DFT results

Calculations on LaIn₂NC₂ (space group P3̄m1, #164) with WC yield a C33 of 183.3 GPa, a C44 of 40.02 GPa, a VRH Poisson's ratio of 0.332, a longitudinal sound speed in the polycrystalline material of 5.012 km s⁻¹, a speed of sound (shear waves, polycrystal) of 2.512 km s⁻¹ and an elastic Debye temperature θD of 338.2 K. Calculations on Na₂Li₂CaP₂ (space group R3̄m, #166) with HSE06 yield a minimum optical phonon frequency ω_min at the Γ point (imaginary modes negative) of 132.5 cm^-1. With r2SCAN, we obtain for ScNbS₄ (space group P2/c, #13) a me* of 0.38 mₑ. With LDA+SOC, we obtain for Fe3Rh (space group Pm-3m) (remark: not the ground state) a net spin moment of 1.87 μB per atom. When Fe0.75Rh0.25 (alloy) is measured, the saturation moment per atom is 2.39 μB (0 K). Calculations on InAlSe2 (space group Cc) with PET-OMAD-S (machine-learned potential) yield a minimum optical phonon frequency ω_min at the Γ point (imaginary modes negative) of 32.34 cm^-1. With LDA, we obtain for Ni₈Sn (space group I4/mmm, #139) (+3% (001) biaxial strain) an electronic density of states near the Fermi level (within about 0.2 eV) of 1.595 states/eV per atom, a spin polarisation of the electronic states near the Fermi level of -32.87 % and a maximum site-projected spin moment of 0.259 μB. Calculations on Fe₂Co (space group P3̄m1, #164) with PET-OMat-S (machine-learned potential) yield an average volume per atom of 11.5 Å³ per atom. With HSE06, we obtain for ScAl₂CNO (space group R3̄m, #166) an average volume per atom of 11.1 Å³ per atom. With HSE06, we obtain for Hf₂RhAu₃ (space group P4mm, #99) (-0.5% axial strain in the [110] direction) a computed band gap of 0.00 eV. With PBEsol+SOC, we obtain for Fe₄AsP (space group Imma, #74) (remark: not the ground state) a net spin moment of 1.04 μB per atom. With PBEsol, we obtain for GaAlS₂Se (space group Cm, #8) a static dielectric constant κ of 9.5. With GW (G0W0@r2SCAN), we obtain for β-germanium(IV) nitride (space group P6₃/m, #176) (-3% (101̄0) biaxial strain) a computed band gap of 4.28 eV. Calculations on Ba₃LaO₄ (space group I4/mmm, #139) with PBEsol yield a heat of formation of -2.67 eV atom⁻¹. With PBEsol, we obtain for Na₂SiP₂ (space group Ibam, #72) an average volume per atom of 21.6 Å³ per atom. With HSEsol, we obtain for Cs₂SrMnI₆ (space group Fm3̄m, #225) a Voigt–Reuss–Hill shear modulus of 8.15 GPa, a Young's modulus E in the Hill approximation of 21.40 GPa, a C11 of 37.60 GPa, a C12 of 9.72 GPa, a C44 of 5.61 GPa and a highest phonon frequency at q = 0 for the cell used in the calculation of 143.3 cm^-1. With r2SCAN, we obtain for NiPd₃O₄ (space group Fmmm, #69) a density of 7.762 g/cm3, an avg. NN distance rNN of 1.942 Å, an a of 5.865 Å, a cell length b of 6.124 Å, a unit-cell parameter c of 10.53 Å and a mean nearest-neighbour (NN) distance of palladium for a coordination number of 4 of 2.031 Å. With PET-OMat-S (machine-learned potential), we obtain for CaMg₂Sb₂ (space group P3̄m1, #164) (+0.5% axial strain in the [112̄0] direction) a total energy per atom referenced to zero strain of 0.135 meV/atom and a uniaxial stress (+ tensile, − compressive) of 0.304 GPa. Calculations on PdNiSn4 (space group P4/mmm) (at 2 GPa) with r2SCAN yield an average volume per atom of 21.0 Å³ per atom. Calculations on La₆P₂Se₃S (space group C2, #5) with r2SCAN yield an average volume per atom of 27.8 Å³ per atom. With PBEsol, we obtain for In2Ga3NAs4 (space group R3m) (+3% biaxial strain in the (0001) plane, other dimensions held) (remark: without LO-TO splitting) an ω_max(Γ) of 551 cm^-1. Calculations on Fe5Ge (space group Cmmm) with r2SCAN yield a heat of formation of -0.03 eV atom⁻¹. Calculations on MgHgS₂ (space group Cm, #8) with PET-OMAD-S (machine-learned potential) yield a bulk modulus B0 of 53 GPa. With TASK, we obtain for AlB2P3 (space group P3m1) a computed minimum direct band gap of 2.105 eV. Calculations on AuCu₅Al₂ (space group I4/mmm, #139) with PBEsol yield a minimum optical phonon frequency ω_min at the Γ point (imaginary modes negative) of 81.11 cm^-1, a basal-plane ρe-ph at room temperature of 5.242 μΩ cm, a phonon-limited resistivity along the c axis at room temperature of 6.271 μΩ cm, an electron-phonon mass enhancement parameter λ of 0.315 and an electronic MFP λe (T = 300 K) of 14.48 nm. Calculations on Ag₂Hg₂P₂Se₃S₅ (space group P1, #1) with HSE06 yield a computed band gap of 2.19 eV. Calculations on Al5N2As3 (space group I-4m2) with HSE06 yield a computed minimum direct band gap of 2.135 eV and a hole eff. mass (directional harmonic avg.) of 0.406 mₑ. With SevenNet-l3i5 (machine-learned potential), we obtain for Lu₃RhNi₂ (space group P4/mmm, #123) (in the Sc₃RhNi₂ lattice) (remark: without LO-TO splitting) an ω_max(Γ) of 164 cm^-1. Calculations on In₂Al₃P₅ (space group R3m, #160) with GW (G0W0@r2SCAN) yield a computed minimum direct band gap of 2.693 eV. Calculations on MnGaP₂O₈ (space group C2, #5) with BEEF-vdW yield a maximum site-projected spin moment of 3.591 μB. Calculations on In₃AlS₆ (space group R3, #146) with LDA yield a heat of formation of -0.83 eV atom⁻¹. Calculations on Sr₈RuRh₃ (space group Pm3̄m, #221) with MACE-MPA-0 (machine-learned potential) yield a minimum optical phonon frequency ω_min at the Γ point (imaginary modes negative) of 11.91 cm^-1. With BLYP+D3, we obtain for LuFCl₂ (space group C2/c, #15) (P = 4 GPa) a computed minimum direct band gap of 4.692 eV.